Computed values

In4As3N [Pm-3m] was studied in PET-OMAD-S (machine-learned potential) (remark: doubtful: the cell and its end members may not have kept one structure), where its energy of mixing from InN and InAs in the Fm-3m structure equals 283.3 meV/atom.